First-principles data

crystal & space group & theory & computed min. direct gap [eV] \\
\hline
ordered Mg₀.₂₅Cd₀.₇₅Te₀.₇₅S₀.₂₅ & No. 8 & AM05 & 1.059 \\